First-principles data

Li3Mn4FeNi3CuGe4 [P-43m]; r2SCAN meta-GGA; ρ: 6.85 g/cm³; decomposition energy ΔEd (compound minus competing phases): 62 meV per atom; cohesive energy per atom: 3.73 eV/atom; density of states at the Fermi energy: 0.30 per eV per atom